Computed values

Calculations on HfTi2Te6 in P-31c with BEEF-vdW yield a density of states within about 0.4 eV of the Fermi level of 0.514 states/eV per atom and an energy relative to the P-31m order with 67% unlike pairs of -0.283 meV/atom.
With LAK, we obtain for Ti₃W₃Al₂C₄ in P3m1, no. 156 (-1.6% [0001] uniaxial strain) a density of states within about 0.4 eV of the Fermi level of 0.357 states/eV per atom.
Calculations on Nb₇Ni in R-3m, no. 166 (+0.5% [11-20] uniaxial strain) with DFT (r2SCAN) yield a density of states within about 0.4 eV of the Fermi level of 0.941 states/eV per atom, an energy relative to the unstrained cell of 0.166 meV/atom and a uniaxial stress, positive in tension of 0.656 GPa.
With DFT (r2SCAN), we obtain for WCu₂Al₈ in C2/m, no. 12 (fixed WMo₂Al₈ cell) a density of states within about 0.4 eV of the Fermi level of 0.389 states/eV per atom.
Calculations on Nb₃Co₂Rh in Cm, no. 8 (3 GPa) with optPBE-vdW yield a density of states within about 0.4 eV of the Fermi level of 1.114 states/eV per atom.
With DFT (LDA), we obtain for CrRhPd₆ in P4/mmm, no. 123 (remark: doubtful) a density of states within about 0.4 eV of the Fermi level of 1.487 states/eV per atom and a largest spin moment on one atom of 2.563 μB.
With DFT-PBEsol, we obtain for Zn₃Hg₃Se₅Te in C2/m, no. 12 a density of states within about 0.4 eV of the Fermi level of 0.320 states/eV per atom.
Calculations on Nb₂Co₃Si Laves phase with hybrid DFT (HSE06) yield a density of states within about 0.4 eV of the Fermi level of 0.688 states/eV per atom.
Calculations on Ti₅CrMn₆ in Immm, no. 71 (10 GPa) with vdW-DF-C09 yield a density of states within about 0.4 eV of the Fermi level of 0.873 states/eV per atom.
Calculations on IrRh₂Pt₁₂ in I4/m, no. 87 (5 GPa) with AM05 yield a density of states within about 0.4 eV of the Fermi level of 1.516 states/eV per atom.
With rev-vdW-DF2, we obtain for Zr4S2Se5Te in P3m1 a density of states within about 0.4 eV of the Fermi level of 0.222 states/eV per atom.
Calculations on NbFe2Co8 in C2/m with BEEF-vdW yield a density of states within about 0.4 eV of the Fermi level of 1.071 states/eV per atom, a spin polarisation near the Fermi level of -42.54 % and a largest spin moment on one atom of 2.471 μB.
With DFT-PBEsol, we obtain for La₂CoIr₃B₄C₂ in C222, no. 21 a density of states within about 0.4 eV of the Fermi level of 0.545 states/eV per atom.
Calculations on Ge₁₀SiC in Cm, no. 8 with r²SCAN+SOC yield a density of states within about 0.4 eV of the Fermi level of 0.080 states/eV per atom.
With DFT (r2SCAN), we obtain for Ru₄Ag₂CuNi₅ in Cm, no. 8 (Cm site ordering, fraction of unlike pairs = 33%) a density of states within about 0.4 eV of the Fermi level of 0.867 states/eV per atom, a spin polarisation near the Fermi level of -27.02 %, a largest spin moment on one atom of 1.696 μB and an energy relative to the Cm order with 44% unlike pairs of 9.067 meV/atom.
Calculations on Y₂Zn₁₇ in R-3m, no. 166 ((0001) in-plane biaxial strain of +1.2%) with DFT (r2SCAN) yield a density of states within about 0.4 eV of the Fermi level of 0.228 states/eV per atom, an energy relative to the unstrained cell of 2.634 meV/atom and a mean in-plane stress, positive in tension of 2.474 GPa.
Calculations on HfTiZr2Pt2Si6 in Cm (on the lattice of HfTiZr2Ni2Si6) with DFT (r2SCAN) yield a density of states within about 0.4 eV of the Fermi level of 0.545 states/eV per atom.
With DFT (r2SCAN), we obtain for ordered TaAs₀.₅P₀.₅ in Imm2, no. 44 (Imm2 site ordering, fraction of unlike pairs = 50%) a density of states within about 0.4 eV of the Fermi level of 0.192 states/eV per atom and an energy relative to the Imm2 order with 17% unlike pairs of -2.943 meV/atom.
With DFT (r2SCAN), we obtain for W5Ge3 in I4/mcm (+4.5% shear strain between [100] and [001]) a density of states within about 0.4 eV of the Fermi level of 0.571 states/eV per atom, an energy relative to the unstrained cell of 7.559 meV/atom and a shear stress of 3.556 GPa.
With DFT-PBEsol, we obtain for TaPd₄Au₃ in I4/mmm, no. 139 a density of states within about 0.4 eV of the Fermi level of 0.474 states/eV per atom.
With DFT (r2SCAN), we obtain for InSnBi in Pnma, no. 62 ((010) in-plane biaxial strain of +1.5%) a density of states within about 0.4 eV of the Fermi level of 0.531 states/eV per atom.
Calculations on Ta₈Nb₂VMo in I4/mmm, no. 139 with DFT (r2SCAN) yield a density of states within about 0.4 eV of the Fermi level of 1.239 states/eV per atom.
With DFT (r2SCAN), we obtain for TaNb₅C₆ in Amm2, no. 38 a density of states within about 0.4 eV of the Fermi level of 0.718 states/eV per atom.
With WC, we obtain for BaPtSn in P2₁3, no. 198 (remark: doubtful: the average over energy may be far from the value at the Fermi level itself, and can even change the other way) a density of states within about 0.4 eV of the Fermi level of 0.342 states/eV per atom.